Compound	Space group	Case	Functional	Result
Li3Tl	Fm-3m	+1% biaxial strain in the (111) plane	WC	density of states within about 0.2 eV of the Fermi level 0.395 states/eV per atom; mean Fermi velocity 8.393 10⁵ m/s
LiLaNCl	R3m	-	PBEsol	volume 20 Å³ per atom